DFT results

crystal, symmetry, functional, result
LaN₅Y₄, "C2/m, No. 12", DFT-r2SCAN, volume 15 Å³ per atom
Zr6CuAs2, P-62m, DFT-r2SCAN, formation energy -0.7 eV per atom